First-principles data

TaVMoFe (space group F-43m) | r2SCAN meta-GGA | electron occupation of the 3d subshell per iron atom 6.7 | band center ε_3d − E_F of occupied Fe states -2.56 eV
Sr2CuGe (space group P21/m, No. 11) | r2SCAN meta-GGA | electron occupation of the 3d subshell per copper atom 9.8 | band center ε_3d − E_F of occupied Cu states -2.92 eV | electron occupation of the 4s subshell per germanium atom 1.7 | band center ε_4s − E_F of occupied Ge states -8.15 eV | electron occupation of the 4p subshell per germanium atom 4.1 | band center ε_4p − E_F of occupied Ge states -1.78 eV